Computed values

PBE gives half-Heusler SnMnAu an E_f of -0.06 eV atom⁻¹.
PBE predicts that Zr2SrBaO6 [No. 38] (remark: doubtful: it includes the strain energy of another functional's geometry) has an E_f of -3.27 eV atom⁻¹.
MACE-MPA-0 (machine-learned potential) gives ZrHfGe2O8 [No. 115] an E_f of -2.47 eV atom⁻¹.
PBEsol predicts that VGaCs4P4 [No. 23] (remark: doubtful: it includes the strain energy of another functional's geometry) has an E_f of -0.47 eV atom⁻¹.
PBE predicts that beta-tin(IV) nitride has an E_f of 0.35 eV atom⁻¹.
PBEsol gives an isolated sheet of PtSnTe4 an E_f of -0.18 eV atom⁻¹.
PBEsol gives Pb6Sn2Se7Te [Pm] an E_f of -0.49 eV atom⁻¹.
MACE-MPA-0 (machine-learned potential) predicts that Pb2Rh3Se2 [No. 166] has an E_f of -0.33 eV atom⁻¹.
rev-vdW-DF2 predicts that WMoTe4 [No. 164] has an E_f of -0.15 eV atom⁻¹.
r²SCAN gives an isolated sheet of HfSe2 (hafnium(IV) selenide) an E_f of -1.55 eV atom⁻¹.
When AlAs (F-43m) is measured, the formation enthalpy is -116.32 kJ/mol (298.15 K). PBEsol gives wurtzite aluminium arsenide [No. 186] an E_f of -0.43 eV atom⁻¹.
Measurements on SiPd (Pnma) find a formation enthalpy of -54 kJ/mol. SevenNet-l3i5 (machine-learned potential) gives SiPd [No. 194] an E_f of -0.42 eV atom⁻¹.